* tetragonal Cu$_{2}$Sc (I4/mmm), (001) biaxial strain, ε$_{∥}$ = +1.6%, ε$_{⊥}$ = 0: PET-MAD-S 1.6 (machine-learned potential) lowest optical phonon at the zone centre (negative if imaginary) 146.0 cm⁻¹
* tetragonal B$_{2}$AsPO$_{8}$ (I$\bar{4}$): MACE-MPA-0 (machine-learned potential) lowest optical phonon at the zone centre (negative if imaginary) 78.54 cm⁻¹
* trigonal tellurium, +2.4% strain along the [1$\bar{1}$00] axis, no transverse cell relaxation: DFT (LDA) lowest optical phonon at the zone centre (negative if imaginary) 78.30 cm⁻¹
* orthorhombic TaLiTeO$_{6}$ (Imma): DFT-PBEsol lowest optical phonon at the zone centre (negative if imaginary) -241.8 cm⁻¹, mean electronic relative permittivity 3.927, long-wavelength refractive index (mean over directions) 1.982
* tetragonal ZnCdO$_{2}$ (P4/mmm), lattice parameters set to MgZnO$_{2}$ values: MACE-MPA-0 (machine-learned potential) lowest optical phonon at the zone centre (negative if imaginary) 89.17 cm⁻¹
* hexagonal Hg$_{2}$La (P6/mmm): DFT-r2SCAN lowest optical phonon at the zone centre (negative if imaginary) 45.34 cm⁻¹
* BaCa2PbO (P4/mmm), -0.5% biaxial strain in the (100) plane: SevenNet-0 (machine-learned potential) lowest optical phonon at the zone centre (negative if imaginary) 27.35 cm⁻¹
* niobium disulfide, 2D slab: DFT-PBE lowest optical phonon at the zone centre (negative if imaginary) 206.8 cm⁻¹